DFT results

| compound | space group | functional | bare plasma frequency ωpl [eV] | root-mean-square Fermi velocity [×10⁵ m/s] | λ × ρ0 [×10⁻¹⁶ Ω m²] | spin polarisation of the current [%] |
|---|---|---|---|---|---|---|
| Hf3Co6Ga2 | Im-3m, no. 229 | r²SCAN | 2.23 | 1.51 | 18.5 | 49 |